BiAg2Pd5(112) surface (I4/mmm, No. 139)
functional: DFT (r2SCAN)
work function: 4.46 eV

Cr2W(105) surface (I4/mmm, No. 139)
functional: DFT (r2SCAN)
work function: 4.27 eV

SnSe3(111) surface (Cmcm, No. 63)
functional: r2SCAN+rVV10
work function: 4.94 eV

In5RuGd(101) surface (P4/mmm, No. 123)
functional: r2SCAN+rVV10
work function: 3.50 eV

Ta2V2C3 (C2/m), (31-1) surface
functional: DFT (r2SCAN)
work function: 3.93 eV

Ni2Ta(001) surface (I4/mmm, No. 139), NSP calculation
functional: DFT (r2SCAN)
work function: 5.12 eV

FeMnSi2(10-2) surface (P2_1, No. 4)
functional: DFT (r2SCAN)
work function: 4.46 eV

AlTiZr2(331) surface (Fm-3m, No. 225)
functional: DFT (r2SCAN)
work function: 3.60 eV